Simulation summary

crystal & space group & system & theory & remark & result \\
\hline
Al$_{5}$Pt$_{3}$ & Cmmm & - & r2SCAN & - & formation enthalpy -0.80 eV atom⁻¹ \\
Mo$_{2}$WS$_{2}$Se$_{4}$ & Cm & (001) biaxial strain, ε$_{∥}$ = -3.6%, ε$_{⊥}$ = 0 & LDA & - & calculated E$_{g}$^dir 1.312 eV \\
SnFeMn$_{14}$ & Amm2 & - & PBEsol & doubtful & crystal density 8.926 g/cc; mean NN distance 2.366 Å; length of lattice vector a 8.110 Å; lattice parameter b 4.959 Å; c lattice constant 8.731 Å; ⟨d$_{NN}$⟩ (Sn site, 12-fold coordination) 2.566 Å \\
Pb$_{2}$Si$_{2}$CGe$_{3}$ & Cmm2 & - & r2SCAN & - & length of lattice vector a 7.050 Å; lattice parameter b 8.210 Å; c lattice constant 6.324 Å; crystal density 6.356 g/cc; mean NN distance 2.225 Å \\